Computed values

With optB88-vdW//rev-vdW-DF2, we obtain for the elementary step AlH(CH3)2* → AlH(CH3)* + CH3* on the Al/Ir termination of IrAl(110) in the presence of 15.6 preadsorbed Ir atoms/nm² (1.02 nm² of surface per periodic cell) (remark: the same calculation in rev-vdW-DF2 missed its lab check on clean surfaces' barriers; further bonds break past the saddle) an apparent activation barrier, referenced to the gas-phase reactant of -2.85 eV. Calculations on the reaction O-H* + SnMe(NMe2)3 → O-SnMe(NMe2)2* + HNMe2 (first ligand exchange) on hydroxylated α-Al2O3(0001), with 15.3 bridging OH per nm² (1.37 nm² cell) with HSE06-D3(BJ)//r²SCAN+rVV10 (remark: not checked against measurements; other bonds change too) yield a reaction energy after byproduct desorption, relative to the separated reactants of -1.50 eV. Calculations on a substitutional Ag dopant (Ag_C) in cubic diamond (carbon) (charge -1, spin 1, about C3v symmetry, nucleus: C with 4 C at 1.51 to 1.55 Å, 3.98 Å from the atom with the most spin, mean of 3 alike) with HSE yield a ¹³C isotropic hyperfine parameter a_iso of 12.3 MHz, a ¹³C anisotropic hyperfine parameter b (A∥ = a + 2b) of 1.41 MHz, an integrated spin magnetization in the atom's Voronoi volume of 0.022 electrons, a PAW-sphere s spin population of the atom of 0.004 electrons and a local p-channel spin population (PAW-sphere projection) of 0.013 electrons. With r²SCAN, we obtain for a Nb–Si defect pair (Nb_Hf–Si_Hf) in monoclinic hafnium(IV) oxide [P2_1/c] (total magnetization (μB): 1 for q = 0, 2 for q = -1, metastable minimum for q = 0) a mass-weighted displacement ΔQ between charge states 0 and -1 of 1.45 amu^½ Å and a max. atomic displacement, 0/-1 of 0.10 Å. With r²SCAN+rVV10, we obtain for the etch step (*Ge)(*Si)SiF2 + F2(g) → (*Ge)SiF3 + *SiF (F2 breaking the Si-Si back bond; once the site has reacted with 1 F2) on (100) surface of Si0.5Ge0.5 in the 2×1 reconstruction with one F at each end of every dimer (Si centre, initial d(Si–F) = 1.59, 1.59 Å, d(Si–Si) = 2.34 Å, d(Si–Ge) = 2.38 Å, breaking the bond initially 2.34 Å long, 1.22 nm² cell) (remark: one random arrangement of the alloy) a product-state Si-F distance, shorter of the two newly formed bonds of 1.61 Å and a d(Si-F) of the newly formed bond in the product, longer of two of 1.64 Å. Calculations on an O atom (bonded to 4 Zn; 2.74 Å from the defect) at interstitial H (charge -1; as H on metal; nearest metals Zn at 1.6 Å, Zn at 1.9 Å, Zn at 2.1 Å, Zn at 3.0 Å and Zn at 3.1 Å) in amorphous In-Zn oxide (In:Zn = 1:5) with r²SCAN (remark: such values missed their lab check; a learned potential made the glass; usually not the lowest form at this charge; the sign means little, as η is near 1) yield a ¹⁷O quadrupolar coupling constant C_Q of 1.17 MHz and an asymmetry ηQ of the quadrupole coupling tensor of 0.95. With r²SCAN+rVV10, we obtain for the reaction Si-O + CH3OH → Si-OCH3 + H-O of one molecule with one Si-O bond in organosilicate glass (SiCOH) with CH2 as a quarter of its bridges (modelled as Si32C16O48H32) (at one 1.62 Å bond picked as typical, with the attacked Si bonded to 3 O and 1 C, and the leaving O to 2 Si at an angle of 143° to the bond, with the molecule beside it, before it reacts) (remark: the glass is a bond-switching model) a QTAIM charge of the attacked Si center of 3.16 e, a net Bader charge on the departing O of -1.64 e, a Bader charge on the O atom of the molecule of -1.18 e and a net atomic charge of the transferred H from Bader analysis of 0.63 e. Calculations on a Ti–H defect pair (Ti_Hf–H_i) in ordered Hf0.5Zr0.5O2 [Pc] (polar orthorhombic phase, Hf and Zr in alternate (001) planes, charge -2, spin 1/2, about C1 symmetry, nucleus: Zr with 7 O at 2.05 to 2.25 Å, 3.42 Å from the atom with the most spin) with HSE (remark: hardly checked against measurements for such a metal; the isotropic part is numerically unsure by about 3 MHz; the isotropic part lacks core polarization) yield a ⁹¹Zr isotropic hyperfine coupling constant of -3.96 MHz. Calculations on the band of the skeletal bend at N bonded to two C and two Mo (mixed with the Mo-N stretch of N bonded to two C and two Mo; the lower in wavenumber of 2 such; one mode per cell) at the reacting site after the step NMe2* → MeN=CH2* + H* (earlier: NMe2 is adsorbed alone) on adsorbate-free Mo(110) (cell covering 1.1 square nanometres) with r²SCAN+rVV10 (remark: not checked against measurements; the product may have lower forms) yield an integrated IR absorption intensity per cell, polarised along the surface normal of 0.4 km/mol. With rev-vdW-DF2, we obtain for the reaction SiCl4* → SiCl3* + Cl* on Si-terminated tetragonal WSi2(112) precovered with 4.8 Cl per nm² (1.24 nm² cell) (remark: the barrier may be too high, as the path starts above the reactants' lowest state; the surface itself rearranges; the layer rearranges into a higher form than its reference, and a lower one may exist) a r(Si···Cl) of the scissile bond in the transition structure of 2.25 Å, a magnitude of the TS imaginary frequency with the slab atoms held fixed of 30 cm⁻¹, a net atomic Bader charges summed over the adsorbate in the transition state of -0.40 e and a zero-point energy contribution to the forward activation barrier of -0.03 eV. Calculations on gallium vacancy in the vicinity of the interface between a pseudomorphic Al0.25Ga0.75N layer and GaN(0001) (Al0.25Ga0.75N side of interface 2, which is the N-polar (000-1) face of GaN, 6.1 Å in, 4 N nearest neighbours) with HSE (remark: one site in one model; this method missed its lab check) yield a vertical charge transition level above the GaN VBM (charge -1 → -2) of 2.29 eV, an E_relax after vertical transition (-1 → -2) of 0.62 eV, a vertical charge transition level above the GaN VBM (charge -2 → -1) of 1.13 eV, an E_relax after vertical transition (-2 → -1) of 0.54 eV and a mass-weighted displacement ΔQ between charge states -1 and -2 of 1.6 amu^½ Å. With HSE06-D3(BJ)//r²SCAN+rVV10, we obtain for the reaction O-InEt2* + O3 → O-InEt(OOOEt)* (oxidant's insertion; following O-H* + InEt3 → O-InEt2* + C2H6; the grafted In is bonded to one O and one OH of the surface) on α-cristobalite SiO2(101) with 4.9 single silanols per nm² (1.63 nm² cell) (remark: not checked against measurements; an electron probably moves on adsorption; the surface has already gained unpaired spins) an E_ads before reaction (negative = bound) of -0.94 eV.